{"compound": "β-Si3N4", "system": "Rh at an interstitial site, charge state -3", "method": "DFT (r2SCAN)", "remark": "such values missed their lab check; metastable, as the same atoms form a lower defect; the frozen core may make Si's shifts 10 to 20% too large", "Si 2p binding energy shift relative to defect-free bulk in the initial-state approximation (single atom 2.3 Å from the defect centre) [eV]": -2.14, "initial-state Si 2p BE shift vs. the perfect crystal (avg. of 2 atoms, 2.4 Å from defect center) [eV]": -1.81, "Si 2p binding energy shift relative to defect-free bulk in the initial-state approximation (single atom 2.5 Å from the defect centre) [eV]": -1.55, "Si 2p binding energy shift relative to defect-free bulk in the initial-state approximation (single atom 3.2 Å from the defect centre) [eV]": -0.83, "Si 2p binding energy shift relative to defect-free bulk in the initial-state approximation (single atom 3.3 Å from the defect centre) [eV]": -1.13}